Formula & Symmetry & Method & Formation enthalpy [eV atom⁻¹] \\
\hline
Na2MnF6 & P-31m & r2SCAN+U+rVV10 & -2.83 \\